Within r2SCAN molecular dynamics, the recoil ejection of Cl from the surface of surface obtained by adding 0.8 HCl units per nm² to clean Si(100) with p(2×2) dimer buckling (5.064 eV primary knock-on atom Cl in the topmost position, 1 Cl–Si bond to the slab, directed along the normal toward vacuum, 1.18 nm² cell, 0 K, one simulation) is found to have a restoring force on Cl at 10.14 fs of 2.52 eV/Å, a restoring force on Cl at 22.36 fs of 2.24 eV/Å, a restoring force on Cl at 35.56 fs of 1.77 eV/Å, a restoring force on Cl at 53.16 fs of 1.10 eV/Å and a restoring force on Cl at 75.16 fs of 0.48 eV/Å.